| Formula | Space group | System | Functional | Result |
|---|---|---|---|---|
| rock salt YSb | - | same cell size and shape as USb | PBEsol | nearest-neighbor distance averaged over all atoms 3.046 Å; average Y-site bond length (6 nearest neighbors) 3.046 Å |
| pyrochlore Gd2Sn2O7 | - | under +1.8% shear between [110] and [001] | PBEsol | nearest-neighbor distance averaged over all atoms 2.114 Å; shortest O–X distance (X in the first shell) 2.052 Å; longest center-to-vertex distance in the O coordination polyhedron 2.275 Å |
| ordered Cd0.25Hg0.25Zn0.5Te | #6 | +2.4% biaxial strain in (001), no Poisson relaxation | HSE06 | nearest-neighbor distance averaged over all atoms 2.753 Å; shortest Te–X distance (X in the first shell) 2.714 Å; longest center-to-vertex distance in the Te coordination polyhedron 2.890 Å |
| NiAg2CuO4 | #10 | +1% biaxial strain in (001), no Poisson relaxation | r²SCAN | nearest-neighbor distance averaged over all atoms 1.975 Å; shortest Ag–X distance (X in the first shell) 2.073 Å; longest center-to-vertex distance in the Ag coordination polyhedron 2.094 Å |
| NbW3S4Se4 | P-6m2 | -3% biaxial strain in the (0001) plane, other dimensions held | r2SCAN+D3(BJ) | nearest-neighbor distance averaged over all atoms 2.454 Å; shortest Nb–X distance (X in the first shell) 2.545 Å; longest center-to-vertex distance in the Nb coordination polyhedron 2.545 Å |
| RbSnTe2 | #140 | same cell size and shape as KSnTe2 | r²SCAN | nearest-neighbor distance averaged over all atoms 3.123 Å; average Rb-site bond length (10 nearest neighbors) 3.704 Å |
| La3Pt2N3P2 | I4/mmm | on the lattice of La3Ni2N3P2 | r²SCAN | nearest-neighbor distance averaged over all atoms 2.104 Å; average Pt-site bond length (4 nearest neighbors) 2.341 Å |
| Mg5Ni3O8 | R-3m | spins up-up-down | PBEsol | nearest-neighbor distance averaged over all atoms 2.084 Å |